{"formula": "aqueous conversion of [Ta(C3H2O4)(C3H3O4)(OH)2(H2O)] (distorted octahedral, singlet, ligand bound by 3 carboxyl O, protonated at carboxyl O) to [Ta(C3H2O4)(C3H3O4)(OH)2] (octahedral, singlet, ligand bound by 4 carboxyl O, protonated at carboxyl O)", "case": "balanced by liquid water; ligand, in any protonation state: malonate", "xc": "r2SCAN-D4/SMD//B3LYP-D4 with no outer waters", "remark": "not checked against measurements", "standard Gibbs energy change at 25 °C [kJ/mol]": -12.8}
{"formula": "aqueous conversion of [Ni(H3SiO4)2(H2O)4] (octahedral, triplet, ligand bound by 1 O and 1 OH, protonated at O ×5 and coordinated O) to [Ni(H3SiO4)2(H2O)3] (square pyramidal, triplet, ligand bound by 2 O, protonated at O ×6)", "case": "balanced by liquid water; ligand, in any protonation state: silicate", "xc": "r2SCAN-D4/SMD//B3LYP-D4 with no outer waters", "remark": "not checked against measurements", "standard Gibbs energy change at 25 °C [kJ/mol]": 19.5}
{"formula": "aqueous conversion of [Al(HO2)3(H2O)3] (octahedral, singlet, ligand bound by 3 O, protonated at O ×3) to [Al(HO2)3(H2O)2] (trigonal bipyramidal, singlet, ligand bound by 3 O, protonated at O ×3)", "case": "balanced by liquid water; ligand, in any protonation state: peroxide", "xc": "LC-ωPBE-D3(BJ)/SMD//B3LYP-D4 with no outer waters", "remark": "not checked against measurements", "standard Gibbs energy change at 25 °C [kJ/mol]": -9.8}
{"formula": "aqueous conversion of [La(HO2)(OH)(H2O)6]⁺ (distorted capped square antiprismatic, singlet, ligand bound by 1 O and 1 OH, protonated at coordinated O) to [La(HO2)(OH)(H2O)5]⁺ (square antiprismatic, singlet, ligand bound by 1 O and 1 OH, protonated at coordinated O)", "case": "balanced by liquid water; ligand, in any protonation state: peroxide", "xc": "ωB97M-V/SMD//B3LYP-D4 with no outer waters", "remark": "not checked against measurements", "standard Gibbs energy change at 25 °C [kJ/mol]": -5.3}
{"formula": "aqueous conversion of [Fe(NH3)5(H2O)]²⁺ (octahedral, quintet) to [Fe(NH3)5(H2O)]²⁺ (octahedral, singlet)", "xc": "LC-ωPBE-D3(BJ)/SMD//B3LYP-D4 with no outer waters", "remark": "not checked against measurements", "standard Gibbs energy change at 25 °C [kJ/mol]": 65.4}
{"formula": "aqueous conversion of [CoCl5(H2O)]²⁻ (octahedral, singlet) to [CoCl5(H2O)]²⁻ (octahedral, quintet)", "xc": "ωB97M-V/SMD//B3LYP-D4 with no outer waters", "remark": "not checked against measurements; a closed shell was kept, though an open one is lower; a species may have a lower form", "standard Gibbs energy change at 25 °C [kJ/mol]": 12.2}
{"formula": "aqueous conversion of [Ga(NH3)3(H2O)3]³⁺ (octahedral, singlet) to [Ga(NH3)3(H2O)2]³⁺ (trigonal bipyramidal, singlet)", "case": "liquid water as the balancing species", "xc": "ωB97M-V/SMD//B3LYP-D4 with no outer waters", "remark": "not checked against measurements", "standard Gibbs energy change at 25 °C [kJ/mol]": 17.2}
{"formula": "the aqueous conversion of [Cr(OH)(H2O)4]⁺ (square pyramidal, quintet) to [Cr(OH)(H2O)5]⁺ (octahedral, quintet)", "case": "balanced by liquid water", "xc": "LC-ωPBE-D3(BJ)/SMD//B3LYP-D4 with no outer waters", "remark": "not checked against measurements", "standard Gibbs energy change at 25 °C [kJ/mol]": 11.1}
{"formula": "the aqueous conversion of [SrCl(H2O)7]⁺ (square antiprismatic, singlet) to [SrCl(H2O)5]⁺ (octahedral, singlet)", "case": "balanced by liquid water", "xc": "LC-ωPBE-D3(BJ)/SMD//B3LYP-D4 with no outer waters", "remark": "not checked against measurements", "standard Gibbs energy change at 25 °C [kJ/mol]": -2.9}
{"formula": "the aqueous conversion of [CdCl3(H2O)3]⁻ (octahedral, singlet) to [CdCl3(H2O)]⁻ (tetrahedral, singlet)", "case": "balanced by liquid water", "xc": "ωB97M-V/SMD//B3LYP-D4 with 12 explicit outer waters and a learned potential's vibrations", "remark": "not checked against measurements; unsure by about 10 kJ/mol", "standard Gibbs energy change at 25 °C [kJ/mol]": 8.0}
{"formula": "aqueous conversion of [Fe(C2H7NO)(H2O)5]³⁺ (octahedral, sextet, ligand bound by 1 alcohol O, protonated at amine N) to [Fe(C2H8NO)(OH)(H2O)4]³⁺ (octahedral, sextet, ligand bound by 1 alcohol OH, protonated at amine N and coordinated alcohol O)", "case": "balanced by liquid water; ligand, in any protonation state: ethanolamine", "xc": "ωB97M-V/SMD//B3LYP-D4 with no outer waters", "remark": "not checked against measurements", "standard Gibbs energy change at 25 °C [kJ/mol]": 0.2}
{"formula": "aqueous conversion of [Y(C3H2O4)(H2O)5]⁺ (capped trigonal prismatic, singlet, ligand bound by 2 carboxyl O) to [Y(C3H2O4)(H2O)7]⁺ (square antiprismatic, singlet, ligand bound by 1 carboxyl O)", "case": "balanced by liquid water; ligand, in any protonation state: malonate", "xc": "r2SCAN-D4/SMD//B3LYP-D4 with no outer waters", "remark": "not checked against measurements", "standard Gibbs energy change at 25 °C [kJ/mol]": 7.1}
{"formula": "the aqueous conversion of [ZnI(H2O)5]⁺ (octahedral, singlet) to [ZnI(H2O)3]⁺ (tetrahedral, singlet)", "case": "balanced by liquid water", "xc": "LC-ωPBE-D3(BJ)/SMD//B3LYP-D4 with no outer waters", "remark": "not checked against measurements", "standard Gibbs energy change at 25 °C [kJ/mol]": -9.5}
{"formula": "aqueous conversion of [MoO2(C4H3O6)(OH)(H2O)]²⁻ (distorted octahedral, singlet, ligand bound by 1 alcohol O and 1 carboxyl O, protonated at alcohol O) to [MoO2(C4H3O6)(OH)]²⁻ (octahedral, singlet, ligand bound by 1 alcohol O and 2 carboxyl O, protonated at alcohol O)", "case": "balanced by liquid water; ligand, in any protonation state: L-tartrate", "xc": "ωB97M-V/SMD//B3LYP-D4 with no outer waters", "remark": "not checked against measurements", "standard Gibbs energy change at 25 °C [kJ/mol]": -10.8}
{"formula": "aqueous conversion of [TaF3(OH)2(H2O)] (octahedral, singlet) to [TaOF3(H2O)2] (octahedral, singlet)", "case": "liquid water as the balancing species", "xc": "ωB97M-V/SMD//B3LYP-D4 with 12 explicit outer waters and a learned potential's vibrations", "remark": "not checked against measurements; unsure by about 10 kJ/mol", "standard Gibbs energy change at 25 °C [kJ/mol]": 0.0}
{"formula": "aqueous conversion of [Al(C2H4NO2)2(H2O)2]⁺ (octahedral, singlet, ligand bound by 2 amine N and 2 carboxyl O) to [Al(C2H4NO2)(C2H5NO2)(OH)(H2O)2]⁺ (octahedral, singlet, ligand bound by 1 amine N and 2 carboxyl O, protonated at amine N)", "case": "balanced by liquid water; ligand, in any protonation state: glycinate", "xc": "ωB97M-V/SMD//B3LYP-D4 with no outer waters", "remark": "not checked against measurements", "standard Gibbs energy change at 25 °C [kJ/mol]": 17.6}